Simulation summary

vdW-DF3-opt2 run on Cu2O in #63 finished: theoretical Eg (direct) = 1.000 eV [experimental value: Cu2O (Pn-3m): band gap 2.1 eV (298 K)]
HISS run on Cu2GeSSe2 in #36 finished: theoretical Eg (direct) = 1.711 eV
HSE06 run on HfSn2Se6 in C2/m finished: theoretical Eg (direct) = 1.104 eV, harmonic average of the effective mass of holes over crystal directions = 0.426 m_e
HSE06 run on Ga3SiCN3 in Pm finished: theoretical Eg (direct) = 3.846 eV
r2SCAN+rVV10 run on HgO6Ta2 in #44 finished: theoretical Eg (direct) = 2.247 eV
SCAN run on Al2GaN4Sc in #156, -1.5% strain along the [0001] axis, no transverse cell relaxation finished: theoretical Eg (direct) = 3.538 eV
DD-r2SCANH run on ClF in P21/c, at 1.5 GPa finished: theoretical Eg (direct) = 6.149 eV
PBEsol run on Al2CO in I-42d, +1% uniaxial strain along [100] finished: theoretical Eg (direct) = 2.139 eV